DFT results

CCSD(T) embedded in RPA+ predicts that K migration by the interstitial mechanism in SiC (3C, charge +1, unpaired electrons: 2) (remark: If the spin changes on the way, to 0 unpaired electrons, the barrier in r2SCAN could be as low as 1.42 eV; If the spin changes on the way, to 0 unpaired electrons, the barrier in HSE06 could be as low as 1.24 eV; The program warned of gap_may_close; The region's orbitals weren't clearly set apart from the rest in both structures, so the two regions may not be alike; The program warned of embedding_orbital_count_uncertain and gap_may_close; this method missed its lab check) has an activation energy for 3D migration of 1.62 eV.

r²SCAN gives Ti migration by the vacancy mechanism in HfO2 (monoclinic, on Hf's site, paired with a vacancy of Hf, charge -4) (remark: this method missed its lab check) an energy barrier to migration along [0 0 1] of 2.37 eV.